Computed values

With r²SCAN, we obtain for Ca2Cu4Ga3Sn (P-4m2) a Fermi-level DOS including spin-orbit effects of 0.37 per eV per atom.
Calculations on Y₂IrGe₆ (Cmce) with r²SCAN yield a Fermi-level DOS including spin-orbit effects of 0.21 per eV per atom.
With r²SCAN, we obtain for Mn₂Pd₉Sb (P4/mmm) a Fermi-level DOS including spin-orbit effects of 0.65 per eV per atom.
With r²SCAN, we obtain for RuIr₃ (Pm-3m) a Fermi-level DOS including spin-orbit effects of 0.84 per eV per atom and a cohesive energy with SOC of 6.36 eV per atom.